## SiF2/Mo(110)
detailed balance with unit sticking on r²SCAN+rVV10//rev-vdW-DF2 results
remark: the same calculation in rev-vdW-DF2 missed its lab check on binding energies
log10 of the thermal desorption rate constant k_des in s⁻¹ at 200 °C: -13.4
log10 of the thermal desorption rate constant k_des in s⁻¹ at 300 °C: -8.2
log10 of the thermal desorption rate constant k_des in s⁻¹ at 400 °C: -4.6

## adsorbed Al(CH3)2F on Al-terminated Al3Ta(110)
detailed balance with unit sticking on optB88-vdW//rev-vdW-DF2 results
remark: the same calculation in rev-vdW-DF2 missed its lab check on binding energies
log10 of the thermal desorption rate constant k_des in s⁻¹ at 200 °C: 2.7
log10 of the thermal desorption rate constant k_des in s⁻¹ at 300 °C: 5.4
log10 of the thermal desorption rate constant k_des in s⁻¹ at 400 °C: 7.2

## CH2CH2CH2CH2CH2CH2CHCH ring adsorbed on Ir(211)
detailed balance with unit sticking on r²SCAN+rVV10//rev-vdW-DF2 results
remark: the same calculation in rev-vdW-DF2 missed its lab check on binding energies
log10 of the thermal desorption rate constant k_des in s⁻¹ at 200 °C: -11.6
log10 of the thermal desorption rate constant k_des in s⁻¹ at 300 °C: -6.4
log10 of the thermal desorption rate constant k_des in s⁻¹ at 400 °C: -2.8

## Al(CH3)2F adsorbed on Rh(211)
detailed balance with unit sticking on r²SCAN+rVV10//rev-vdW-DF2 results
remark: the same calculation in rev-vdW-DF2 missed its lab check on binding energies; some starts fell apart, so it may be short-lived; the slab's lower magnetic state isn't used
log10 of the thermal desorption rate constant k_des in s⁻¹ at 200 °C: -11.5
log10 of the thermal desorption rate constant k_des in s⁻¹ at 300 °C: -6.5
log10 of the thermal desorption rate constant k_des in s⁻¹ at 400 °C: -3.0

## CH3NCO/Ru(10-11)
detailed balance with unit sticking on rev-vdW-DF2 results
remark: this method missed its lab check on binding energies
log10 of the thermal desorption rate constant k_des in s⁻¹ at 200 °C: -5.0
log10 of the thermal desorption rate constant k_des in s⁻¹ at 300 °C: -1.0
log10 of the thermal desorption rate constant k_des in s⁻¹ at 400 °C: 1.8

## HCN adsorbed on Al/Rh-terminated RhAl(110)
detailed balance with unit sticking on RPBE//rev-vdW-DF2 results
remark: the same calculation in rev-vdW-DF2 missed its lab check on binding energies
log10 of the thermal desorption rate constant k_des in s⁻¹ at 200 °C: 11.3
log10 of the thermal desorption rate constant k_des in s⁻¹ at 300 °C: 12.2
log10 of the thermal desorption rate constant k_des in s⁻¹ at 400 °C: 12.8

## NH3 adsorbed on Al-terminated Al3Ti(110)
detailed balance with unit sticking on RPBE//rev-vdW-DF2 results
remark: the same calculation in rev-vdW-DF2 missed its lab check on binding energies
log10 of the thermal desorption rate constant k_des in s⁻¹ at 200 °C: 10.3
log10 of the thermal desorption rate constant k_des in s⁻¹ at 300 °C: 11.0
log10 of the thermal desorption rate constant k_des in s⁻¹ at 400 °C: 11.5

## adsorbed MoOBr2 on Si-terminated Mo3Si(110)
detailed balance with unit sticking on optB88-vdW//rev-vdW-DF2 results
remark: the same calculation in rev-vdW-DF2 missed its lab check on binding energies
log10 of the thermal desorption rate constant k_des in s⁻¹ at 200 °C: -23.8
log10 of the thermal desorption rate constant k_des in s⁻¹ at 300 °C: -16.4
log10 of the thermal desorption rate constant k_des in s⁻¹ at 400 °C: -11.2

## SiF(CH3)3 adsorbed on W(110)
detailed balance with unit sticking on rev-vdW-DF2 results
remark: this method missed its lab check on binding energies
log10 of the thermal desorption rate constant k_des in s⁻¹ at 200 °C: 10.8
log10 of the thermal desorption rate constant k_des in s⁻¹ at 300 °C: 11.6
log10 of the thermal desorption rate constant k_des in s⁻¹ at 400 °C: 12.2

## Mo(C6H6)2 adspecies on the Si termination of tetragonal MoSi2(112)
detailed balance with unit sticking on r²SCAN+rVV10//rev-vdW-DF2 results
remark: the same calculation in rev-vdW-DF2 missed its lab check on binding energies
log10 of the thermal desorption rate constant k_des in s⁻¹ at 200 °C: 5.9
log10 of the thermal desorption rate constant k_des in s⁻¹ at 300 °C: 7.7
log10 of the thermal desorption rate constant k_des in s⁻¹ at 400 °C: 9.0

## SiI4* on Si-terminated TiSi(210) (cell axes b < c < a)
detailed balance with unit sticking on optB88-vdW//rev-vdW-DF2 results
remark: the same calculation in rev-vdW-DF2 missed its lab check on binding energies; an adsorbate has partly split; some starts fell apart, so it may be short-lived
log10 of the thermal desorption rate constant k_des in s⁻¹ at 200 °C: -14.7
log10 of the thermal desorption rate constant k_des in s⁻¹ at 300 °C: -9.3
log10 of the thermal desorption rate constant k_des in s⁻¹ at 400 °C: -5.6

## CO adsorbed on Mo/N-terminated β-Mo2N(001)
detailed balance with unit sticking on optB88-vdW//rev-vdW-DF2 results
remark: the same calculation in rev-vdW-DF2 missed its lab check on binding energies
log10 of the thermal desorption rate constant k_des in s⁻¹ at 200 °C: -3.8
log10 of the thermal desorption rate constant k_des in s⁻¹ at 300 °C: -0.3
log10 of the thermal desorption rate constant k_des in s⁻¹ at 400 °C: 2.1

## NiI2 adsorbed on the Ni/Si termination of NiSi(111)
detailed balance with unit sticking on optB88-vdW//rev-vdW-DF2 results
remark: the same calculation in rev-vdW-DF2 missed its lab check on binding energies; some starts fell apart, so it may be short-lived
log10 of the thermal desorption rate constant k_des in s⁻¹ at 200 °C: -26.6
log10 of the thermal desorption rate constant k_des in s⁻¹ at 300 °C: -19.0
log10 of the thermal desorption rate constant k_des in s⁻¹ at 400 °C: -13.6

## adsorbed SiH3N(CH3)2 on Si-terminated Mo5Si3(110)
detailed balance with unit sticking on rev-vdW-DF2 results
remark: this method missed its lab check on binding energies; some starts fell apart, so it may be short-lived
log10 of the thermal desorption rate constant k_des in s⁻¹ at 200 °C: 1.9
log10 of the thermal desorption rate constant k_des in s⁻¹ at 300 °C: 4.6
log10 of the thermal desorption rate constant k_des in s⁻¹ at 400 °C: 6.5

## AlCp adsorbed on Al-terminated γ-TiAl(110)
detailed balance with unit sticking on rev-vdW-DF2 results
remark: this method missed its lab check on binding energies
log10 of the thermal desorption rate constant k_des in s⁻¹ at 200 °C: -4.6
log10 of the thermal desorption rate constant k_des in s⁻¹ at 300 °C: -1.1
log10 of the thermal desorption rate constant k_des in s⁻¹ at 400 °C: 1.4

## CH3NC(CH3)NCH2/Co(0001)
detailed balance with unit sticking on optB88-vdW//rev-vdW-DF2 results
remark: the same calculation in rev-vdW-DF2 missed its lab check on binding energies
log10 of the thermal desorption rate constant k_des in s⁻¹ at 200 °C: -7.4
log10 of the thermal desorption rate constant k_des in s⁻¹ at 300 °C: -2.9
log10 of the thermal desorption rate constant k_des in s⁻¹ at 400 °C: 0.3